{"formula": "In4AgNi", "sg": "No. 125", "case": "1 + 1 superlattice", "xc": "AM05", "formation energy per atom [eV/atom]": 0.0}
{"formula": "LaRbS2", "sg": "No. 166", "xc": "TASK", "electron effective mass [m₀]": 0.78}
{"formula": "MoNbN2", "sg": "No. 194", "xc": "TM", "formation energy per atom [eV/atom]": -0.9}
{"formula": "Cd2NiCo2CuFe2", "sg": "No. 115", "xc": "DFT (r2SCAN)", "net magnetization [μB/atom]": 1.2}
{"formula": "LaZrMn4", "sg": "F-43m", "case": "1 + 1 superlattice", "xc": "PET-OMat-S (machine-learned potential)", "K_0 [GPa]": 90}
{"formula": "Au2YLaO4", "sg": "No. 164", "case": "1 + 1 superlattice", "xc": "DFT (r2SCAN)", "formation energy per atom [eV/atom]": -2.4}
{"formula": "Cu4Ge2Se3S3", "sg": "Pmm2", "case": "2 + 2 superlattice", "xc": "DFT (r2SCAN)", "V/N [Å^3/atom]": 20}
{"formula": "CrCuTe2", "sg": "No. 166", "xc": "DFT (PBEsol)", "V/N [Å^3/atom]": 26}
{"formula": "CdAuSc2", "sg": "No. 123", "xc": "hybrid DFT (HSE06)", "D(E) averaged from about 0.4 eV below to about 0.4 eV above E_F [states/eV per atom]": 0.517, "highest zone-center phonon frequency of the computed cell [cm-1]": 234.1}
{"formula": "NaPoSe2", "sg": "No. 141", "xc": "DFT (PBEsol)", "V/N [Å^3/atom]": 26}
{"formula": "SrC2", "sg": "No. 12", "xc": "hybrid DFT (HSE06)", "average distance d_avg from Sr to the 9 nearest atoms [angstrom]": 2.907}
{"formula": "Ti2ZrHfGe2", "sg": "No. 11", "case": "2 + 2 superlattice", "xc": "PET-OMAD-S (machine-learned potential)", "VRH shear modulus G [GPa]": 47.10, "modulus of elasticity (Hill average) [GPa]": 125.0, "VRH Poisson's ratio": 0.327, "longitudinal sound velocity v_l (polycrystalline) [km s⁻¹]": 4.754, "polycrystalline transverse sound velocity [km s⁻¹]": 2.412, "Debye temperature from elastic wave velocities [K]": 310.3}